DFT results

- Cu2NiPt (space group I4/mmm, No. 139), substitutional Mn impurity at the Ni site, 1-in-8 replacement: r2SCAN+rVV10 (remark: doubtful) N(E) within ~0.4 eV of E_F 0.937 states/eV per atom, spin polarisation of the electronic states near the Fermi level -16.66 %, total spin magnetic moment of the cell 5.836 μ_B, maximum local spin moment 4.020 μ_B
- IrAl5 (space group I4/mcm), neutral Ir vacancy, 48-atom cell, Al-rich: PET-OMAD-S (machine-learned potential) defect formation energy 1.6 eV
- Cd4MnS5 (space group I-4, No. 82), substitutional I impurity at the S site (next to 3 Cd and 1 Mn), 1-in-15 replacement: CAM-B3LYP (remark: doubtful: the moment doesn't fit the electron count, so bands are partly filled on this k-mesh) theoretical maximum bandgap in the neighbourhood of the Fermi energy 2.663 eV, theoretical electronic gap between occupied and empty levels 0.000 eV, total spin magnetic moment of the cell 14.25 μ_B, maximum local spin moment 4.448 μ_B
- CaPt3Sc2 (space group P4/mmm, No. 123): MS-B86bl N(E) within ~0.2 eV of E_F 0.537 states/eV per atom